Computed values

Crystal & Space group & Theory & Result \\
\hline
Tl3SnF5 & I4, No. 79 & GGA-PBEsol & volume 20.6 Å3/atom \\
Ho9Tl7 & I-42m, No. 121 & GGA-PBE & volume 28.2 Å3/atom \\
ScRhSi2 & Pnma, No. 62 & r²SCAN & B 150 GPa; shear modulus of elasticity 92 GPa; elastic modulus 229 GPa \\
Ba2TaO3(BO3) & Cmc2_1, No. 36 & r²SCAN & calculated energy band gap 3.13 eV \\
Rb2LiCrF6 & Fm-3m, No. 225 & r²SCAN+U & volume 13.6 Å3/atom \\
CrIr3ZnGa & P4/nmm, No. 129 & r²SCAN & K0 245 GPa \\
LiPd2F6 & P4_2nm, No. 102 & r²SCAN & max. atomic moment 1.29 μ_B; magnetization 0.00 T; E(lowest non-FM order) − E(FM) -39.4 meV per magnetic atom \\
Fe2GeSe5 & C2, No. 5 & r²SCAN & density 4.70 g/cc; E_coh 3.53 eV per atom \\